| Crystal | Case | Theory | Remark | ΔE_seg,FS from substitutional bulk Al, minimum-energy site on either fracture surface, negative if bound [eV] |
|---|---|---|---|---|
| Cu at the Σ3 (112)[1-10] symmetric tilt grain boundary in fcc Al | one solute atom per 0.78 nm² | r2SCAN | not checked against measurements | -0.04 |